{"compound": "RhSi (rhodium silicide)", "space_group": "No. 62", "system": "randomly located carbon interstitial defects (C_i), defect-to-lattice-site ratio 6.0:100", "method": "DFT (PBEsol)", "remark": "the interstitials may not be on their most stable site; a cell changed shape, which a film might not allow", "shortest C–C distance [angstrom]": 3.01, "minimum C–Rh nearest-neighbor distance [angstrom]": 1.89, "minimum C–Si nearest-neighbor distance [angstrom]": 1.81, "shortest Rh–Rh distance [angstrom]": 2.74, "minimum Rh–Si nearest-neighbor distance [angstrom]": 2.31, "shortest Si–Si distance [angstrom]": 2.51}